- HfZrO4 (Pc), Y on Zr's site next to interstitial H, polar orthorhombic phase, Hf and Zr in alternate (001) planes, charge +1, spin 1/2, about C1 symmetry, nucleus: Zr with 7 O at 2.07 to 2.20 Å and 1 H at 2.43 Å, 3.2 Å from the atom with the most spin: HSE06 (remark: a lower, rearranged state exists; the isotropic part is numerically unsure by about 3 MHz; the isotropic part lacks core polarization) smallest-magnitude principal value of the ⁹¹Zr hyperfine tensor 2.65 MHz, ⁹¹Zr hyperfine interaction tensor eigenvalue of second-largest magnitude 3.03 MHz, ⁹¹Zr principal hyperfine coupling constant of largest magnitude 3.36 MHz